Computed values

With HSE, we obtain for Ru2Ga (space group P2_1/m) a N(E) within ~0.4 eV of EF of 0.562 states/eV per atom.
With r²SCAN, we obtain for a Pd_i^{0} center in PdIn (space group P6/mmm) (cell size N_atoms = 36) a N(E) within ~0.4 eV of EF of 0.376 states/eV per atom.
With GGA-PBEsol, we obtain for an O_i^{0} center in delafossite YbAgO2 (cell size N_atoms = 28) a N(E) within ~0.4 eV of EF of 2.936 states/eV per atom.
With HSE, we obtain for a Mo_W center in BaW4O12 (space group Im-3m) (1-in-8 replacement) a N(E) within ~0.4 eV of EF of 0.149 states/eV per atom.
Calculations on Sn substituting for Cr in NbCrN (space group P4/nmm) (1 in 8) with vdW-DF-cx yield a N(E) within ~0.4 eV of EF of 0.459 states/eV per atom.
Calculations on MgIr2O6 (space group P4_2/mnm) with GGA-PBEsol yield a N(E) within ~0.4 eV of EF of 0.507 states/eV per atom.
Calculations on a Ni_Si^{0} center in orthorhombic TiNiSi (space group Pnma) (cell size N_atoms = 24) with HISS yield a N(E) within ~0.4 eV of EF of 0.367 states/eV per atom.
With r2SCAN+rVV10, we obtain for a H_i^{0} center in cobalt(II) selenide (CoSe) (space group P-3m1) (cell size N_atoms = 36) a N(E) within ~0.4 eV of EF of 0.903 states/eV per atom.
With GGA-PBEsol, we obtain for a Fe_Ru center (site 3 of 3) in MgY6Ru5 (space group C2/m) (1-in-10 replacement) a N(E) within ~0.4 eV of EF of 0.727 states/eV per atom, a spin polarization near EF of -22.13 %, a total spin moment per cell of 1.802 μ_B and a maximum site-projected spin moment of 2.044 μ_B.
Calculations on a V_Sr^{0} center in Ba2SrIn (space group P4mm) (cell size N_atoms = 32) with r²SCAN yield a N(E) within ~0.4 eV of EF of 1.137 states/eV per atom.
Calculations on an Al_Ga center (next to 6 Ga, 3 Nb and 3 V) in Nb3VGa2C2 (space group P3m1) (1-in-8 replacement) with HISS yield a N(E) within ~0.4 eV of EF of 0.329 states/eV per atom.
With r²SCAN, we obtain for ZrTa7C4 (space group P3m1) a N(E) within ~0.4 eV of EF of 0.349 states/eV per atom.
With r²SCAN, we obtain for Li substituting for Au (11-fold site) in MgAu7Al2 (space group Fmmm) (1 in 21) a N(E) within ~0.4 eV of EF of 0.282 states/eV per atom.
Calculations on a neutral P vacancy in SrMoNiP2 (space group I-4m2) (25-atom cell) with HISS yield a N(E) within ~0.4 eV of EF of 0.372 states/eV per atom.
Calculations on T′-phase lanthanum cuprate with HSE yield a N(E) within ~0.4 eV of EF of 0.088 states/eV per atom.
Calculations on a Mo_V center in BaRuV2O8 (space group P-3m1) (1-in-6 replacement) with r²SCAN yield a N(E) within ~0.4 eV of EF of 0.211 states/eV per atom, a spin polarization near EF of -96.43 %, a total spin moment per cell of 5 μ_B and a maximum site-projected spin moment of 1.038 μ_B.
With GGA-PBEsol, we obtain for Ti7VCN7 (space group R3m) a N(E) within ~0.4 eV of EF of 0.427 states/eV per atom.
Calculations on a V_Si^{0} center (next to 2 C) in GeSiC (space group Cm) (cell size N_atoms = 36) with BEEF-vdW yield a N(E) within ~0.4 eV of EF of 0.185 states/eV per atom.
Calculations on a Hg_Al center (next to 6 Al, 3 Ta and 3 Ti) in Ti3Ta2Al2C3 (space group R3m) (1-in-8 replacement) with HISS yield a N(E) within ~0.4 eV of EF of 0.247 states/eV per atom.
Calculations on a Pt_Pd center in BaPd2Al9 (space group P6/mmm) (1-in-4 replacement) with HSE yield a N(E) within ~0.4 eV of EF of 0.305 states/eV per atom.
With r²SCAN, we obtain for a Si_Co^{0} center in ScRhCoSi2 (space group I-4m2) (cell size N_atoms = 25) a N(E) within ~0.4 eV of EF of 0.460 states/eV per atom.
With r²SCAN, we obtain for Au5Ag6In3 (space group P3m1) a N(E) within ~0.4 eV of EF of 0.280 states/eV per atom.
Calculations on Ag substituting for Zn in RuCu3Zn4 (space group P4/mmm) (1 in 16) with r²SCAN yield a N(E) within ~0.4 eV of EF of 0.337 states/eV per atom.
Calculations on a neutral Al vacancy (site 2 of 2) in RhNiCu2Al4 (space group Amm2) (32-atom cell) with r²SCAN yield a N(E) within ~0.4 eV of EF of 0.320 states/eV per atom.